Relaxed structures from a DFT study of F on S's site in free-standing monolayer PdS2 (pentagonal)

They can include metastable forms and reference structures, such as a clean host or a free molecule. Learned potentials proposed many of the starting structures, and made any amorphous part.

A slab (FPd24S47, charge +2, net moment 1 μB), relaxed in r2SCAN+rVV10:
72
Lattice="16.2222 11.0517 0 -16.2222 11.0517 0 0 0 17" pbc="T T F"
S -1.282 1.357 7.571
S -2.794 4.067 7.853
S 2.644 3.958 8.044
S -1.137 6.788 7.982
S -13.521 9.442 7.988
S 13.575 9.534 8.007
S 4.257 6.743 8.09
S -6.551 6.771 8.057
S 9.687 6.769 8.092
S -8.143 9.515 8.062
S 2.678 9.511 8.123
S 8.095 9.511 8.096
S -2.731 9.551 8.068
S -12.023 12.249 8.059
S -6.552 12.295 8.092
S -1.12 12.302 8.117
S 4.277 12.266 8.139
S 9.685 12.283 8.071
S -8.141 15.04 8.07
S 2.689 15.022 8.146
S 8.072 15.036 8.088
S -2.705 15.073 8.105
S 4.305 17.755 8.082
S -1.081 17.855 8.125
Pd -0.651 3.368 8.412
Pd -3.289 6.178 8.629
Pd -14.117 11.59 8.575
Pd 13 11.712 8.559
Pd 4.781 3.35 8.705
Pd -8.684 6.141 8.735
Pd 2.094 6.112 8.683
Pd 7.532 6.135 8.721
Pd -11.38 8.873 8.68
Pd -5.988 8.919 8.703
Pd -0.586 8.915 8.705
Pd 4.83 8.89 8.747
Pd 10.267 8.923 8.7
Pd -8.713 11.669 8.694
Pd -3.281 11.695 8.732
Pd 7.545 11.66 8.746
Pd -5.985 14.447 8.722
Pd 10.242 14.441 8.666
Pd -3.247 17.236 8.731
Pd -0.5 19.951 8.687
Pd 2.123 11.658 8.78
Pd 4.841 14.414 8.783
Pd -0.569 14.452 8.775
Pd 2.154 17.181 8.761
F 0.209 21.889 9.058
S 1.444 2.671 9.177
S -3.795 2.809 9.184
S -0.072 5.491 9.235
S -5.419 5.54 9.298
S 5.372 5.499 9.331
S -3.834 8.315 9.339
S -10.87 11.033 9.318
S 10.856 11.075 9.3
S -9.272 13.811 9.334
S -5.403 16.602 9.344
S -3.785 19.407 9.317
S -9.235 8.298 9.369
S 1.547 8.257 9.351
S 6.987 8.284 9.377
S 5.397 11.036 9.4
S -5.434 11.067 9.354
S -0.035 11.058 9.407
S -3.834 13.849 9.375
S 1.572 13.81 9.424
S 7.001 13.812 9.403
S -0.001 16.611 9.429
S 5.4 16.571 9.406
S 1.622 19.348 9.352

A slab (FPd24S47, charge +1, net moment 2 μB), relaxed in r2SCAN+rVV10:
72
Lattice="16.2222 11.0517 0 -16.2222 11.0517 0 0 0 17" pbc="T T F"
S -1.176 17.778 7.321
S 9.673 6.783 7.444
S 13.626 9.635 7.388
S -2.764 14.969 7.409
S -1.17 1.203 7.51
S -8.131 9.511 7.545
S -6.528 12.277 7.506
S -8.135 15.06 7.472
S -6.536 6.743 7.619
S 4.261 6.769 7.623
S -2.718 9.478 7.615
S 8.096 9.537 7.577
S -1.119 12.222 7.56
S -11.977 12.301 7.567
S 4.268 12.288 7.643
S 9.657 12.301 7.582
S 2.674 15.09 7.649
S 8.077 15.059 7.618
S -2.684 3.969 7.697
S 2.658 4.002 7.686
S -1.116 6.718 7.695
S 2.673 9.526 7.684
S -13.544 9.601 7.746
S 4.258 17.83 7.653
Pd -3.273 17.172 7.954
Pd 10.28 8.927 8.104
Pd 12.892 11.707 8.13
Pd -5.988 14.446 8.123
Pd -0.61 14.404 8.13
Pd 4.839 3.397 8.214
Pd 7.546 6.158 8.158
Pd -5.987 8.905 8.225
Pd -8.676 11.683 8.157
Pd -3.282 11.65 8.195
Pd 7.526 11.682 8.248
Pd 2.063 17.269 8.181
Pd -3.27 6.125 8.316
Pd 2.131 6.148 8.326
Pd -8.696 6.161 8.267
Pd -11.397 8.923 8.275
Pd -0.572 8.885 8.31
Pd 4.837 8.917 8.273
Pd 2.119 11.685 8.296
Pd 10.231 14.439 8.262
Pd 4.816 14.451 8.282
Pd -0.546 3.289 8.363
Pd -13.949 11.735 8.504
Pd -0.718 21.297 8.521
S -0.109 16.604 8.569
S -3.712 19.37 8.601
S -5.408 16.62 8.702
S 1.354 19.441 8.705
S -10.812 11.096 8.841
S -5.438 11.069 8.833
S 10.787 11.053 8.824
S -9.213 13.841 8.791
S -3.85 13.823 8.768
S -3.854 2.753 8.927
S -5.435 5.529 8.929
S 5.418 5.538 8.863
S -9.227 8.327 8.886
S -3.85 8.291 8.919
S 7.006 8.296 8.866
S -0.037 11.055 8.916
S 5.388 11.066 8.928
S 6.971 13.833 8.909
S 1.517 13.854 8.869
S 5.378 16.601 8.926
S -0.009 5.49 8.981
S 1.574 8.299 8.984
S 1.636 2.812 9.066
F -15.504 11.11 9.679

A slab (FPd24S47, charge +1, net moment 2 μB), relaxed in r2SCAN+rVV10:
72
Lattice="16.2222 11.0517 0 -16.2222 11.0517 0 0 0 17" pbc="T T F"
S -1.285 1.358 7.592
S -2.792 4.059 7.871
S 2.645 3.958 8.046
S -6.546 6.768 8.046
S -1.14 6.785 7.991
S -13.525 9.449 7.987
S 13.576 9.538 8.018
S 4.258 6.738 8.067
S 9.688 6.768 8.079
S -8.139 9.515 8.051
S -2.731 9.545 8.061
S 2.679 9.507 8.087
S 8.1 9.511 8.079
S -12.026 12.251 8.06
S -6.552 12.293 8.079
S -1.124 12.3 8.091
S 4.279 12.265 8.09
S 9.691 12.28 8.064
S -8.141 15.038 8.063
S 2.69 15.025 8.097
S 8.081 15.037 8.063
S -2.707 15.075 8.09
S 4.303 17.761 8.051
S -1.083 17.86 8.12
Pd -0.649 3.367 8.441
Pd -3.29 6.175 8.639
Pd -14.116 11.592 8.596
Pd 12.99 11.712 8.565
Pd 4.783 3.352 8.707
Pd -8.683 6.139 8.712
Pd 2.097 6.114 8.679
Pd 7.532 6.135 8.71
Pd -11.381 8.874 8.67
Pd -5.987 8.918 8.699
Pd -0.584 8.915 8.698
Pd 4.831 8.89 8.718
Pd 10.266 8.921 8.7
Pd -8.712 11.668 8.689
Pd -3.28 11.693 8.719
Pd 2.126 11.659 8.739
Pd 7.546 11.661 8.724
Pd -5.985 14.445 8.715
Pd 4.841 14.414 8.736
Pd 10.243 14.44 8.667
Pd -0.567 14.451 8.746
Pd -3.247 17.236 8.727
Pd 2.156 17.181 8.737
Pd -0.501 19.952 8.694
F 0.211 21.89 9.09
S 1.447 2.675 9.196
S -3.8 2.806 9.208
S -0.065 5.493 9.244
S -5.421 5.539 9.308
S 5.373 5.505 9.331
S -3.836 8.313 9.345
S 1.553 8.265 9.339
S -10.866 11.032 9.319
S 10.848 11.074 9.319
S -9.271 13.81 9.334
S -5.405 16.601 9.341
S -3.789 19.403 9.321
S -9.237 8.293 9.352
S 6.984 8.285 9.362
S 5.394 11.04 9.367
S -5.433 11.068 9.352
S -0.028 11.061 9.38
S -3.834 13.846 9.364
S 1.578 13.812 9.387
S 6.995 13.813 9.372
S 0.006 16.604 9.408
S 5.398 16.569 9.373
S 1.623 19.344 9.353

A slab (FPd24S47, net moment 1 μB), relaxed in r2SCAN+rVV10:
72
Lattice="16.2222 11.0517 0 -16.2222 11.0517 0 0 0 17" pbc="T T F"
S -1.285 1.352 7.59
S -2.792 4.055 7.861
S 2.645 3.96 8.027
S -6.547 6.764 8.03
S -1.142 6.782 7.985
S -13.53 9.449 7.982
S -8.139 9.516 8.037
S 13.577 9.531 8.017
S -12.032 12.252 8.046
S 9.69 12.275 8.048
S -8.14 15.039 8.049
S 4.299 17.761 8.042
S 4.256 6.74 8.05
S 9.686 6.766 8.06
S -2.731 9.542 8.052
S 2.678 9.507 8.076
S 8.101 9.513 8.067
S -6.554 12.291 8.062
S -1.126 12.299 8.091
S 4.277 12.265 8.085
S 2.688 15.024 8.092
S 8.081 15.037 8.053
S -2.706 15.072 8.085
S -1.086 17.861 8.126
Pd -0.649 3.364 8.432
Pd -3.291 6.172 8.63
Pd -14.119 11.594 8.596
Pd 12.989 11.707 8.558
Pd 4.782 3.353 8.694
Pd -8.684 6.139 8.701
Pd 2.097 6.115 8.673
Pd 7.531 6.135 8.696
Pd -11.384 8.875 8.66
Pd -5.989 8.917 8.688
Pd -0.585 8.912 8.691
Pd 4.829 8.89 8.71
Pd 10.264 8.92 8.692
Pd -8.714 11.668 8.675
Pd -3.283 11.691 8.71
Pd 2.126 11.658 8.739
Pd 7.546 11.661 8.717
Pd -5.987 14.445 8.704
Pd -0.568 14.449 8.745
Pd 4.839 14.414 8.731
Pd 10.241 14.438 8.658
Pd -3.251 17.233 8.723
Pd 2.155 17.18 8.738
Pd -0.502 19.952 8.703
F 0.211 21.889 9.11
S 1.449 2.681 9.196
S -3.804 2.801 9.2
S -0.063 5.488 9.238
S -5.423 5.538 9.305
S 5.373 5.507 9.323
S -9.24 8.294 9.34
S -3.839 8.31 9.337
S 1.552 8.266 9.34
S -10.867 11.034 9.309
S -5.436 11.068 9.346
S 10.847 11.073 9.32
S -9.274 13.81 9.323
S -5.41 16.602 9.339
S -3.795 19.398 9.323
S 6.982 8.284 9.352
S 5.397 11.039 9.365
S -0.027 11.056 9.376
S -3.838 13.843 9.358
S 1.578 13.813 9.393
S 6.993 13.813 9.365
S 0.007 16.6 9.41
S 5.4 16.57 9.367
S 1.623 19.344 9.359

A slab (FPd24S47, charge -1), relaxed in r2SCAN+rVV10:
72
Lattice="16.2222 11.0517 0 -16.2222 11.0517 0 0 0 17" pbc="T T F"
S -1.304 1.34 7.535
S -2.78 4.029 7.795
S -1.123 6.777 7.915
S 4.25 6.734 8.035
S -6.547 6.762 7.951
S 9.687 6.779 8.033
S -8.146 9.517 7.964
S -2.729 9.549 7.959
S -12.079 12.254 8.045
S -6.56 12.302 7.986
S -1.118 12.311 8.032
S -8.143 15.048 8.011
S 8.076 15.03 7.993
S -2.691 15.096 8.044
S 4.286 17.766 8.045
S 2.623 3.941 8.058
S -13.552 9.435 8.066
S 2.678 9.503 8.05
S 8.11 9.52 8.065
S 13.655 9.593 8.078
S 4.277 12.261 8.067
S 9.694 12.255 8.055
S 2.687 15.025 8.072
S -1.071 17.904 8.171
Pd -0.659 3.385 8.413
Pd -3.283 6.164 8.532
Pd -8.678 6.137 8.642
Pd -5.989 8.92 8.595
Pd -0.592 8.915 8.621
Pd -8.716 11.67 8.61
Pd -3.279 11.697 8.625
Pd 12.963 11.725 8.576
Pd 10.24 14.433 8.601
Pd -5.984 14.452 8.645
Pd 4.77 3.351 8.686
Pd 2.088 6.111 8.667
Pd 7.531 6.138 8.672
Pd -11.382 8.874 8.656
Pd 4.826 8.886 8.692
Pd 10.277 8.929 8.684
Pd -14.142 11.579 8.679
Pd 2.124 11.655 8.706
Pd 7.543 11.664 8.707
Pd 4.84 14.412 8.705
Pd -0.565 14.454 8.715
Pd -3.24 17.251 8.702
Pd 2.156 17.17 8.762
Pd -0.468 19.965 8.845
S 1.399 2.67 9.213
S -3.803 2.825 9.17
S -5.406 5.533 9.212
S -0.079 5.499 9.215
S -3.84 8.31 9.232
S 5.374 5.505 9.304
S -9.222 8.294 9.286
S 1.533 8.264 9.303
S 6.98 8.283 9.335
S -10.863 11.04 9.271
S -5.432 11.067 9.252
S -0.035 11.055 9.319
S -9.273 13.805 9.277
S -3.835 13.845 9.288
S 6.998 13.821 9.328
S -5.405 16.604 9.294
S 5.416 16.565 9.337
S -3.779 19.415 9.304
S 5.391 11.036 9.352
S 10.845 11.073 9.356
S 1.577 13.806 9.365
S 0.004 16.59 9.423
F 0.309 21.819 9.441
S 1.656 19.312 9.465

A slab (FPd24S47, charge -1, net moment 2 μB), relaxed in r2SCAN+rVV10:
72
Lattice="16.2222 11.0517 0 -16.2222 11.0517 0 0 0 17" pbc="T T F"
S -1.272 1.343 7.579
S -2.799 4.061 7.807
S -1.139 6.786 7.941
S 2.642 3.958 8.026
S -6.549 6.78 8.01
S -13.548 9.434 7.996
S -2.734 9.546 8.031
S 13.588 9.539 8.02
S 9.69 12.28 8.031
S 8.072 15.04 8.045
S 4.259 6.745 8.07
S 9.693 6.768 8.073
S -8.139 9.523 8.054
S 2.678 9.505 8.069
S 8.101 9.514 8.076
S -12.02 12.262 8.065
S -6.538 12.304 8.058
S -1.127 12.296 8.077
S 4.274 12.268 8.106
S -8.138 15.046 8.075
S 2.684 15.011 8.096
S -2.708 15.069 8.091
S -1.094 17.844 8.13
S 4.286 17.769 8.077
Pd -0.655 3.373 8.392
Pd 12.989 11.713 8.543
Pd -3.289 6.176 8.586
Pd -14.122 11.601 8.596
Pd 10.242 14.444 8.628
Pd 4.792 3.355 8.698
Pd -8.683 6.144 8.697
Pd 2.098 6.115 8.665
Pd 7.535 6.144 8.715
Pd -11.382 8.887 8.677
Pd -5.983 8.925 8.681
Pd -0.59 8.91 8.666
Pd 4.828 8.895 8.722
Pd 10.268 8.926 8.689
Pd -8.701 11.677 8.69
Pd -3.281 11.689 8.706
Pd 2.121 11.654 8.74
Pd 7.548 11.665 8.719
Pd 4.842 14.415 8.746
Pd -5.98 14.451 8.718
Pd -3.255 17.227 8.729
Pd 2.138 17.168 8.749
Pd -0.509 19.936 8.72
Pd -0.574 14.439 8.754
F 0.182 21.871 9.139
S 1.428 2.688 9.18
S -3.8 2.817 9.163
S -0.073 5.488 9.202
S -5.417 5.545 9.267
S 5.378 5.514 9.336
S -3.833 8.309 9.318
S 1.546 8.266 9.323
S -10.854 11.046 9.308
S -5.432 11.073 9.347
S 10.853 11.083 9.302
S -9.268 13.822 9.35
S -3.794 19.399 9.314
S -9.228 8.301 9.356
S 6.985 8.292 9.365
S -0.037 11.047 9.364
S 5.401 11.042 9.372
S -3.835 13.839 9.368
S 1.577 13.806 9.396
S 7.003 13.821 9.369
S -5.414 16.606 9.367
S -0.014 16.586 9.421
S 5.405 16.572 9.371
S 1.631 19.338 9.374

A slab (FPd24S47, charge -2, net moment 1 μB), relaxed in r2SCAN+rVV10:
72
Lattice="16.2222 11.0517 0 -16.2222 11.0517 0 0 0 17" pbc="T T F"
S -1.321 1.339 7.47
S -2.798 4.037 7.739
S -1.127 6.785 7.875
S -6.556 6.773 7.986
S -8.155 9.518 8.041
S -2.738 9.556 7.972
S -6.548 12.312 8.039
S 2.624 3.937 8.051
S 4.253 6.741 8.085
S 9.695 6.781 8.102
S -13.568 9.41 8.121
S 2.678 9.501 8.085
S 8.109 9.517 8.14
S 13.662 9.584 8.108
S -12.076 12.248 8.101
S -1.118 12.31 8.065
S 9.689 12.258 8.091
S 8.06 15.028 8.063
S -8.144 15.051 8.087
S -2.695 15.09 8.106
S 4.274 12.263 8.163
S 2.681 15.007 8.155
S 4.275 17.758 8.154
S -1.072 17.881 8.23
Pd -0.674 3.385 8.343
Pd -3.284 6.166 8.51
Pd -5.987 8.924 8.638
Pd -0.603 8.91 8.622
Pd 12.968 11.726 8.567
Pd 10.241 14.436 8.62
Pd 4.77 3.345 8.719
Pd -8.682 6.138 8.714
Pd 2.083 6.107 8.665
Pd 7.534 6.143 8.739
Pd -11.386 8.874 8.734
Pd 10.284 8.934 8.739
Pd -14.155 11.574 8.693
Pd -8.711 11.675 8.677
Pd -3.279 11.695 8.664
Pd -5.978 14.455 8.711
Pd 4.823 8.887 8.755
Pd 2.114 11.646 8.768
Pd 7.543 11.662 8.78
Pd -0.575 14.442 8.784
Pd 4.84 14.408 8.803
Pd -3.242 17.245 8.763
Pd 2.14 17.154 8.85
Pd -0.475 19.946 8.898
S -3.79 2.835 9.139
S 1.367 2.673 9.17
S -5.395 5.536 9.217
S -0.097 5.487 9.167
S -3.832 8.308 9.25
S 5.371 5.502 9.341
S 1.521 8.253 9.308
S -10.862 11.043 9.319
S -5.427 11.068 9.3
S -3.772 19.417 9.347
S -9.214 8.302 9.37
S 6.981 8.284 9.409
S -0.055 11.038 9.354
S 5.394 11.03 9.425
S 10.863 11.085 9.381
S -9.274 13.817 9.351
S -3.833 13.839 9.352
S 1.568 13.791 9.438
S 7.009 13.822 9.412
S -5.405 16.606 9.373
S 5.419 16.562 9.424
S -0.021 16.574 9.506
S 1.653 19.308 9.53
F 0.263 21.808 9.462

A slab (FPd24S47, charge -2, net moment 1 μB), relaxed in r2SCAN+rVV10:
72
Lattice="16.2222 11.0517 0 -16.2222 11.0517 0 0 0 17" pbc="T T F"
S -1.149 17.678 7.078
S -2.729 14.965 7.323
S 9.683 6.747 7.362
S 13.792 9.616 7.392
S -8.137 15.049 7.447
S 8.106 9.548 7.501
S -6.54 12.248 7.496
S -1.13 12.21 7.524
S -1.067 1.238 7.574
S 4.239 6.764 7.626
S -8.144 9.486 7.629
S -12.022 12.294 7.635
S 4.25 12.313 7.628
S 9.692 12.296 7.582
S 2.664 15.107 7.641
S -2.669 3.978 7.743
S -6.541 6.734 7.704
S -2.717 9.467 7.662
S 2.656 9.531 7.68
S 8.089 15.06 7.665
S 4.205 17.87 7.73
S 2.621 3.994 7.771
S -1.107 6.721 7.775
S -13.589 9.581 7.824
Pd -3.265 17.154 7.831
Pd 10.303 8.9 7.988
Pd 7.548 6.155 8.101
Pd 12.987 11.682 8.135
Pd -5.981 14.428 8.068
Pd -0.588 14.405 8.073
Pd 4.814 3.395 8.24
Pd 4.829 8.916 8.233
Pd -3.289 11.643 8.185
Pd -8.689 11.668 8.177
Pd 7.541 11.678 8.216
Pd 2.015 17.273 8.218
Pd -8.705 6.152 8.331
Pd -5.988 8.901 8.294
Pd 2.106 11.697 8.282
Pd 10.247 14.422 8.293
Pd 4.806 14.462 8.288
Pd -0.548 3.341 8.443
Pd -3.267 6.122 8.383
Pd 2.123 6.159 8.392
Pd -11.427 8.939 8.395
Pd -0.573 8.896 8.358
S -3.677 19.34 8.459
Pd -0.54 21.274 8.537
Pd -13.961 11.719 8.627
S -5.392 16.603 8.631
S -0.186 16.629 8.559
S 10.866 11 8.75
S -3.828 13.832 8.703
S 5.425 5.547 8.847
S 7.013 8.301 8.776
S -5.441 11.078 8.847
S -9.226 13.835 8.764
S -3.832 2.718 8.939
S -10.822 11.115 8.906
S -0.048 11.079 8.916
S 5.397 11.068 8.874
S 6.963 13.817 8.914
S 1.516 13.866 8.878
S 1.311 19.437 8.878
S -5.423 5.503 8.99
S -9.246 8.31 8.969
S -3.848 8.29 8.979
S 1.579 8.322 9.019
S 5.35 16.604 8.959
S -0.006 5.527 9.101
S 1.608 2.812 9.174
F -15.42 11.114 9.922

A slab (FPd24S47, charge +1), relaxed in HSE06:
72
Lattice="16.2796 11.0471 0 -16.2796 11.0471 0 0 0 17" pbc="T T F"
S -1.193 1.279 7.799
S -13.575 9.522 7.755
S 13.475 9.464 7.815
S -2.717 3.965 7.921
S 2.718 4.012 7.927
S -6.562 6.74 7.927
S -1.133 6.742 7.944
S -8.152 9.513 7.922
S -2.719 9.506 7.946
S -12.004 12.27 7.946
S 9.714 12.27 7.935
S -2.739 15.022 7.915
S 8.136 15.027 7.95
S -1.138 17.795 7.865
S 4.303 17.772 7.863
S 9.704 6.748 7.952
S 4.286 6.759 7.975
S 2.702 9.516 7.993
S 8.119 9.505 7.964
S -6.575 12.267 7.954
S -1.137 12.275 7.962
S 4.286 12.269 7.975
S -8.159 15.031 7.954
S 2.699 15.038 7.952
Pd -0.625 19.926 8.348
Pd -14.124 11.69 8.421
F -0.098 0.114 8.535
Pd -0.552 3.329 8.533
Pd -11.437 8.89 8.476
Pd 13.023 11.641 8.512
Pd -3.289 17.186 8.54
Pd 2.143 17.21 8.517
Pd 4.847 3.376 8.584
Pd -8.715 6.138 8.554
Pd -3.283 6.128 8.559
Pd 2.136 6.142 8.591
Pd 7.561 6.135 8.595
Pd -6.004 8.893 8.563
Pd -0.574 8.897 8.595
Pd 4.853 8.906 8.619
Pd 10.272 8.897 8.579
Pd -8.729 11.662 8.567
Pd -3.291 11.661 8.579
Pd 2.134 11.671 8.612
Pd 7.568 11.661 8.592
Pd -6.006 14.42 8.575
Pd -0.585 14.441 8.561
Pd 4.85 14.428 8.582
Pd 10.287 14.417 8.571
S 1.534 19.404 9.02
S -3.836 2.741 9.183
S 1.613 2.758 9.164
S -5.436 5.528 9.196
S -0.016 5.501 9.194
S 5.413 5.524 9.222
S -9.302 8.292 9.159
S -3.853 8.278 9.191
S 1.572 8.291 9.245
S 7.005 8.29 9.238
S -10.884 11.023 9.177
S -5.442 11.044 9.207
S -0.018 11.057 9.231
S 5.42 11.061 9.24
S 10.862 11.054 9.179
S -9.281 13.811 9.216
S -3.854 13.816 9.199
S 1.561 13.835 9.218
S 7.002 13.818 9.214
S -5.426 16.574 9.19
S -0.005 16.618 9.157
S 5.41 16.59 9.175
S -3.852 19.336 9.175

A slab (FPd24S47, net moment 1 μB), relaxed in HSE06:
72
Lattice="16.2796 11.0471 0 -16.2796 11.0471 0 0 0 17" pbc="T T F"
S -1.324 1.382 7.611
S -2.793 4.054 7.901
S -1.154 6.779 8.02
S -13.563 9.447 8.019
S 13.619 9.529 8.037
S 2.662 3.964 8.05
S 4.262 6.742 8.076
S -6.585 6.765 8.058
S 9.707 6.77 8.074
S -8.167 9.514 8.068
S -2.737 9.54 8.072
S 2.692 9.509 8.102
S 8.13 9.514 8.096
S -12.075 12.247 8.077
S -6.59 12.289 8.076
S -1.141 12.297 8.105
S 4.283 12.264 8.121
S 9.71 12.274 8.08
S -8.168 15.037 8.062
S 2.705 15.02 8.121
S 8.108 15.034 8.091
S -2.714 15.068 8.096
S 4.308 17.758 8.087
S -1.103 17.855 8.14
Pd -0.652 3.378 8.463
Pd -3.306 6.174 8.642
Pd -14.166 11.591 8.618
Pd 13.015 11.708 8.567
Pd 4.8 3.357 8.7
Pd -8.718 6.141 8.724
Pd 2.104 6.12 8.684
Pd 7.553 6.137 8.697
Pd -11.422 8.876 8.686
Pd -6.014 8.918 8.693
Pd -0.59 8.914 8.698
Pd 4.843 8.891 8.722
Pd 10.294 8.922 8.699
Pd -8.746 11.669 8.685
Pd -3.298 11.69 8.708
Pd 2.129 11.659 8.747
Pd 7.567 11.659 8.735
Pd -6.013 14.443 8.696
Pd -0.576 14.448 8.743
Pd 10.27 14.437 8.671
Pd -3.269 17.229 8.719
Pd 2.159 17.176 8.745
Pd -0.507 19.949 8.706
Pd 4.854 14.412 8.755
F 0.219 21.88 9.073
S 1.46 2.694 9.194
S -3.836 2.804 9.201
S -0.055 5.499 9.246
S -5.44 5.543 9.295
S 5.397 5.51 9.313
S -9.277 8.298 9.347
S -3.864 8.314 9.324
S 1.548 8.272 9.331
S 6.996 8.284 9.343
S -10.899 11.038 9.311
S -5.452 11.07 9.326
S 10.882 11.073 9.32
S -9.312 13.814 9.31
S -3.864 13.844 9.334
S -5.428 16.599 9.315
S -3.82 19.392 9.311
S 5.418 11.038 9.366
S -0.026 11.059 9.36
S 1.568 13.813 9.381
S 7.007 13.811 9.372
S 0.006 16.599 9.389
S 5.424 16.567 9.377
S 1.616 19.334 9.35

A slab (FPd24S47, charge -1), relaxed in HSE06:
72
Lattice="16.2796 11.0471 0 -16.2796 11.0471 0 0 0 17" pbc="T T F"
S -1.351 1.376 7.527
S -2.787 4.041 7.835
S -6.583 6.763 8.032
S -1.134 6.781 7.994
S 2.647 3.942 8.098
S 4.264 6.735 8.099
S 9.708 6.773 8.082
S -13.574 9.426 8.12
S -8.17 9.514 8.06
S -2.736 9.547 8.054
S 2.693 9.502 8.125
S 8.138 9.515 8.123
S 13.7 9.58 8.101
S -12.111 12.246 8.104
S -6.592 12.294 8.08
S -1.134 12.303 8.114
S 4.283 12.255 8.147
S 9.709 12.25 8.098
S -8.167 15.037 8.081
S 2.706 15.013 8.14
S 8.1 15.028 8.07
S -2.702 15.082 8.11
S 4.302 17.757 8.127
S -1.089 17.891 8.203
Pd -0.67 3.392 8.427
Pd -3.295 6.164 8.587
Pd 12.999 11.726 8.575
Pd 10.271 14.428 8.633
Pd 4.789 3.351 8.731
Pd -8.711 6.136 8.715
Pd 2.099 6.111 8.704
Pd 7.556 6.135 8.716
Pd -11.418 8.87 8.723
Pd -6.012 8.917 8.669
Pd -0.595 8.914 8.686
Pd 4.843 8.884 8.747
Pd 10.307 8.927 8.712
Pd -14.183 11.57 8.715
Pd -8.749 11.667 8.684
Pd -3.294 11.694 8.698
Pd -6.008 14.447 8.703
Pd -3.258 17.246 8.733
Pd 2.128 11.654 8.767
Pd 7.565 11.658 8.754
Pd -0.572 14.449 8.762
Pd 4.857 14.404 8.769
Pd 2.164 17.162 8.798
Pd -0.472 19.957 8.859
S 1.405 2.674 9.207
S -3.829 2.826 9.163
S -5.419 5.525 9.24
S -0.062 5.501 9.242
S 5.399 5.505 9.336
S -9.262 8.293 9.349
S -3.864 8.308 9.29
S 1.533 8.261 9.337
S -10.901 11.041 9.318
S -5.446 11.064 9.311
S -9.313 13.807 9.32
S -3.858 13.847 9.333
S -5.42 16.605 9.315
S -3.797 19.413 9.309
S 6.999 8.28 9.363
S 5.416 11.031 9.394
S -0.029 11.056 9.368
S 10.879 11.07 9.359
S 1.569 13.806 9.399
S 7.015 13.815 9.372
S 0.004 16.594 9.429
S 5.44 16.556 9.389
F 0.318 21.802 9.418
S 1.649 19.299 9.473

A slab (FPd24S47, charge +1), relaxed in r2SCAN+rVV10:
72
Lattice="16.2222 11.0517 0 -16.2222 11.0517 0 0 0 17" pbc="T T F"
S -1.243 1.323 7.566
S -2.796 4.092 7.773
S -1.149 6.802 7.898
S 9.663 12.31 7.945
S 2.639 3.955 7.981
S 4.252 6.743 7.987
S -6.567 6.785 8.01
S 9.681 6.758 8.004
S -13.529 9.446 8.026
S -8.155 9.523 8.047
S 2.673 9.52 8.022
S 8.078 9.506 7.966
S 13.6 9.516 7.976
S -2.738 9.564 8.013
S -8.15 15.036 8.015
S 8.059 15.05 8.037
S -12.035 12.243 8.055
S -6.566 12.298 8.058
S -1.128 12.31 8.075
S 4.269 12.279 8.059
S 2.682 15.03 8.114
S -2.707 15.078 8.081
S 4.3 17.761 8.081
S -1.077 17.856 8.138
Pd -0.662 3.353 8.304
Pd 13.037 11.714 8.504
Pd 2.089 6.12 8.598
Pd 7.523 6.139 8.642
Pd -3.292 6.189 8.567
Pd -0.589 8.92 8.63
Pd 4.825 8.895 8.647
Pd 10.252 8.922 8.58
Pd -14.128 11.597 8.599
Pd 7.54 11.661 8.638
Pd 10.235 14.45 8.587
Pd 4.775 3.354 8.664
Pd -8.691 6.147 8.711
Pd -11.385 8.878 8.695
Pd -5.995 8.927 8.672
Pd -8.724 11.678 8.68
Pd -3.288 11.703 8.695
Pd 2.121 11.662 8.715
Pd 4.836 14.418 8.742
Pd -5.994 14.451 8.683
Pd -3.254 17.239 8.705
Pd -0.5 19.951 8.721
Pd -0.572 14.453 8.753
Pd 2.153 17.181 8.769
S -3.798 2.815 9.076
S -0.077 5.488 9.131
S 10.863 11.077 9.113
F 0.208 21.887 9.118
S 1.441 2.699 9.16
S -5.425 5.548 9.244
S 5.362 5.515 9.268
S -3.835 8.32 9.287
S 1.551 8.266 9.273
S 6.982 8.292 9.278
S -10.873 11.042 9.328
S 5.397 11.038 9.315
S -5.44 11.076 9.328
S -0.031 11.053 9.348
S -9.28 13.827 9.31
S 6.995 13.799 9.341
S -3.845 13.854 9.35
S -5.421 16.612 9.303
S -3.815 19.412 9.268
S -9.236 8.302 9.368
S 1.571 13.806 9.4
S 0 16.6 9.434
S 5.4 16.568 9.401
S 1.621 19.342 9.39
